{"compound": "trigonal CeCrP2O8", "space_group": "P-3, #147", "method": "r²SCAN+U", "magnetic moment per atom [μ_B/atom]": 0.17}
{"compound": "Hf8Fe2Pt", "space_group": "C2/m", "method": "r2SCAN", "magnetic moment per atom [μ_B/atom]": 0.00}
{"compound": "monoclinic Rh2Ni6Cr", "space_group": "C2/m, #12", "method": "r2SCAN", "magnetic moment per atom [μ_B/atom]": 0.29}
{"compound": "tetragonal Ta2MnO6", "space_group": "P4_2/mnm, #136", "method": "r²SCAN+U", "magnetic moment per atom [μ_B/atom]": 0.00}
{"compound": "tetragonal FeRb2CsCl5", "space_group": "I4/mcm, #140", "method": "r²SCAN+U+rVV10", "magnetic moment per atom [μ_B/atom]": 0.00}
{"compound": "hexagonal Bi2PtTi6", "space_group": "P-62m, #189", "method": "r2SCAN", "magnetic moment per atom [μ_B/atom]": 0.00}
{"compound": "orthorhombic Pt2NiCo", "space_group": "Cmmm, #65", "method": "r2SCAN", "magnetic moment per atom [μ_B/atom]": 0.95}
{"compound": "tetragonal Fe4Cr3", "space_group": "I4/mmm, #139", "method": "r2SCAN", "magnetic moment per atom [μ_B/atom]": 0.00}
{"compound": "tetragonal VFe3Se4", "space_group": "P-4, #81", "method": "r2SCAN", "magnetic moment per atom [μ_B/atom]": 0.00}
{"compound": "trigonal PuYRbBr6", "space_group": "P-31c, #163", "method": "r²SCAN+U", "magnetic moment per atom [μ_B/atom]": 0.67}
{"compound": "monoclinic ZrCe5N6", "space_group": "C2/m, #12", "method": "r2SCAN", "magnetic moment per atom [μ_B/atom]": 0.28}
{"compound": "triclinic PdCuAg2Cl6", "space_group": "P1, #1", "method": "r²SCAN+U+rVV10", "magnetic moment per atom [μ_B/atom]": 0.00}
{"compound": "triclinic RuMn2CoN4", "space_group": "P1, #1", "method": "r2SCAN", "magnetic moment per atom [μ_B/atom]": 0.00}
{"compound": "monoclinic TiCoI6", "space_group": "C2/m, #12", "method": "r²SCAN+U+rVV10", "magnetic moment per atom [μ_B/atom]": 0.00}
{"compound": "RbBaNpO4", "space_group": "I4mm", "method": "r²SCAN+U", "magnetic moment per atom [μ_B/atom]": 0.00}
{"compound": "orthorhombic Mn2BrCl5", "space_group": "Amm2, #38", "method": "r²SCAN+U+rVV10", "magnetic moment per atom [μ_B/atom]": 1.00}
{"compound": "tetragonal CoMnEuGe2", "space_group": "I-4m2, #119", "method": "r2SCAN", "magnetic moment per atom [μ_B/atom]": 1.82}
{"compound": "Na3Ce5Cl18", "space_group": "P-6", "method": "r²SCAN+U", "magnetic moment per atom [μ_B/atom]": 0.12}
{"compound": "Na2BiCuF8", "space_group": "P-1", "method": "r²SCAN+U", "magnetic moment per atom [μ_B/atom]": 0.00}
{"compound": "triclinic MnCoRbCl6", "space_group": "P1, #1", "method": "r²SCAN+U+rVV10", "magnetic moment per atom [μ_B/atom]": 0.00}
{"compound": "hexagonal CrHf6Sb2", "space_group": "P-62m, #189", "method": "r2SCAN", "magnetic moment per atom [μ_B/atom]": 0.28}
{"compound": "monoclinic Li2K3F7", "space_group": "P2/m, #10", "method": "r2SCAN", "magnetic moment per atom [μ_B/atom]": 0.17}
{"compound": "monoclinic V3FeO8", "space_group": "Cm, #8", "method": "r²SCAN+U", "magnetic moment per atom [μ_B/atom]": 0.00}
{"compound": "monoclinic CrLa2C2", "space_group": "C2/m, #12", "method": "r2SCAN", "magnetic moment per atom [μ_B/atom]": 0.00}